DFT results

crystal	symmetry	case	theory	remark	result
ZrSnSe4	Cmc2_1, #36	-	MS-PBEl	doubtful: it includes the strain energy of another functional's geometry	formation energy -0.83 eV per atom
CaNi3Al2	P6/mmm, #191	neutral vacancy on the nickel sublattice (V_{Ni}), 36-atom cell, from the pure elements	BEEF-vdW	doubtful: it includes the strain energy of another functional's geometry	formation energy 1.56 eV
MgAg2TeSe4	Imma, #74	magnesium-site copper (Cu_{Mg}), 1 in 4	r²SCAN	-	density of states within about 0.4 eV of the Fermi level 0.283 states/eV per atom
HfTl2Ga	Fmmm, #69	-	HSE06	-	calculated band gap 0.00 eV
HfTi2Mn8Zn	P3m1, #156	manganese-site tungsten (W_{Mn}) (next to 3 Hf, 6 Mn and 3 Ti), 4.17% W	HSE06	-	density of states within about 0.4 eV of the Fermi level 0.547 states/eV per atom
RaCd2P2	I4/mmm, #139	neutral vacancy on the cadmium sublattice (V_{Cd}), 25-atom cell, from the pure elements	PBEsol	-	formation energy 1.39 eV
Ga2Al5As7	Cm, #8	neutral arsenic self-interstitial (As_{i}), 42-atom cell, from the pure elements	MACE-MPA-0 (machine-learned potential)	doubtful	formation energy 2.79 eV
MoAl5	P6322	Ru substituting for Al (site 2 of 3), 1 in 40	N12	doubtful: it includes the strain energy of another functional's geometry	substitution energy 0.19 eV
IrAl3	P6_3/mmc, #194	-	PBEsol	-	density of states within about 0.4 eV of the Fermi level 0.229 states/eV per atom
Cs3RbTe2	P-4m2	neutral Cs vacancy (site 2 of 3), 24-atom cell	vdW-DF-C09	-	net spin moment of the cell 0.970 μB; largest spin moment on one atom 0.154 μB
ScPdSi(11-20) slab	P-6m2, #187	6.3 Å film	r²SCAN+SOC	doubtful: the cells may differ in a second way, such as a distortion that only some of them made, so their differences needn't come from the stated change	surface energy 1.70 J/m²
TiAuAl	-	(11-20) film, about 9 Å thick, with Cd for the outermost Al	HSE06	-	calculated band gap 0.00 eV